{"formula": "ZnSiBi2", "sg": "P4/mmm", "xc": "vdW-DF", "density of states within about 0.2 eV of the Fermi level [states/eV per atom]": 0.543}